First-principles data

Compound, Space group, System, Theory, Remark, Result
24R-SiC, -, (0001) plane strained biaxially by +0.75%, Tersoff (force field), -, "energy relative to the unstrained cell 2.122 meV/atom; mean in-plane stress, positive in tension 4.431 GPa"
MnP-type NiSi, -, "-2.4% (010) biaxial strain, out-of-plane dimension fixed", GGA-PBEsol, doubtful, energy relative to the unstrained cell 17.07 meV/atom
zinc blende GaAs, "F-43m, no. 216", (110) plane strained biaxially by +2.4%, GFN1-xTB (tight binding), -, "energy relative to the unstrained cell 9.311 meV/atom; mean in-plane stress, positive in tension 2.528 GPa"
SiO2, P6222, +1.5% shear strain between [11-20] and [1-100], Tersoff (force field), -, energy relative to the unstrained cell 0.365 meV/atom; shear stress 0.546 GPa
indium gallium arsenide (InGa2As3), "I-4m2, no. 119", (001) plane strained biaxially by -0.8%, GFN1-xTB (tight binding), -, "energy relative to the unstrained cell 0.734 meV/atom; mean in-plane stress, positive in tension -0.603 GPa"
hafnium sulfide (HfS2), -, "two-dimensional crystal, uniaxial Δa/a0 = +2%, with a the shortest lattice vector", GGA-PBE, -, "energy relative to the unstrained cell 3.569 meV/atom; uniaxial stress, positive in tension 1.463 N/m"
copper iodide (CuI), "P4/nmm, no. 129", [110] axis strained uniaxially by +2%, PET-OMAD-S+D3(BJ) (machine-learned potential), -, "energy relative to the unstrained cell 0.492 meV/atom; uniaxial stress, positive in tension 0.340 GPa"
lithium aluminum hydride (LiAlH4), "P-43m, no. 215", (110) plane strained biaxially by +0.75%, GGA-PBEsol, -, "energy relative to the unstrained cell 0.059 meV/atom; mean in-plane stress, positive in tension 0.256 GPa"
ordered MoS0.5Se1.5, -, "two-dimensional crystal, strained +0.75% along both in-plane axes", Stillinger-Weber (force field), -, "energy relative to the unstrained cell 1.400 meV/atom; mean in-plane stress, positive in tension 0.952 N/m"
ordered CdSe0.5Te0.5, "P3m1, no. 156", [1-100] axis strained uniaxially by -2%, PET-OMAD-S (machine-learned potential), -, "energy relative to the unstrained cell 1.409 meV/atom; uniaxial stress, positive in tension -0.723 GPa"
ZrTiN2, P-6m2, -0.75% biaxial strain in the (0001) plane, PET-MAD-S 1.6 (machine-learned potential), -, "energy relative to the unstrained cell 2.117 meV/atom; mean in-plane stress, positive in tension -4.308 GPa"
platinum oxide (PtO2), -, "two-dimensional crystal, strained +1.6% along both in-plane axes", GGA-PBEsol, -, "energy relative to the unstrained cell 7.422 meV/atom; mean in-plane stress, positive in tension 2.801 N/m"